Computed values

Ti2OsPtSb2 (space group I-42d, no. 122) / DFT (r2SCAN) / energy offset between the first and second valence bands: 0.00 eV
Na6Au2O (space group Fm-3m, no. 225) / DFT (r2SCAN) / electronic density of states N(E_F) with SO coupling: 0.29 per eV per atom
Ta3Co (space group Pm-3n, no. 223) / DFT (r2SCAN) / ω_p: 3.06 eV / RMS Fermi velocity: 3.41 ×10⁵ m/s / figure of merit ρ_0λ: 19.1 ×10⁻¹⁶ Ω m²
CsK4Pd3F12 (space group Im-3) / DFT (r2SCAN) / average net Bader charge per Cs atom: 0.93 e / average net Bader charge per K atom: 0.90 e / average net Bader charge per Pd atom: 1.26 e / average net Bader charge per F atom: -0.69 e
NaLiFe2Si4O12 (space group C2) / r²SCAN+U / ΔE_f: -2.7 eV per atom
BaPr2FeS5 (space group I4/mcm, no. 140) / DFT (r2SCAN) / modulus of rigidity: 37.3 GPa / E-modulus: 94.0 GPa / Poisson's ratio ν: 0.26 / volumetric mass density: 4.95 g/cm^3 / bulk modulus: 65.4 GPa / A^U: 0.05
LiAsSe2 (space group Cc, no. 9) / DFT (r2SCAN) / energy above the ground-state hull: 0.0 meV/atom / E_coh: 3.01 eV per atom / volumetric mass density: 4.37 g/cm^3
HfZr2Ga (space group P4/mmm, no. 123) / DFT (r2SCAN) / ρλ product along the least favorable axis: 14.2 ×10⁻¹⁶ Ω m²
La2Ag2Ga3 (space group C2/m) / DFT (r2SCAN) / bandwidth of hyperbolic dispersion: 0.00 eV / ⟨ε_2^inter⟩ (800–2500 nm): 39
Rb6U2Mo4O21 (space group P-1) / r²SCAN shifted to the HSE06 gap / direct-transition absorption onset at α = 1 × 10⁴ cm⁻¹: 4.16 eV / calculated absorption onset relative to the band gap: 0.02 eV / direct-transition absorption onset at α = 10 × 10⁴ cm⁻¹: 4.16 eV / α at 589 nm (direct transitions only): 0.00 per μm / ideal solar cell efficiency for a 0.5 μm thick absorber with direct absorption only: 0.0 %
Cs2MoO2S2 (space group P2_1/c, no. 14) / r²SCAN+rVV10 shifted to the HSE06 gap / direct-transition absorption onset at α = 1 × 10⁴ cm⁻¹: 3.48 eV / calculated absorption onset relative to the band gap: 0.14 eV / direct-transition absorption onset at α = 10 × 10⁴ cm⁻¹: 3.54 eV / α at 589 nm (direct transitions only): 0.00 per μm / ideal solar cell efficiency for a 0.5 μm thick absorber with direct absorption only: 1.4 %
Sr2Cu3ZnSn4 (space group P-4m2, no. 115) / DFT (r2SCAN) / average net Bader charge per Sr atom: 1.39 e / average net Bader charge per Cu atom: -0.41 e / average net Bader charge per Zn atom: -0.07 e / average net Bader charge per Sn atom: -0.37 e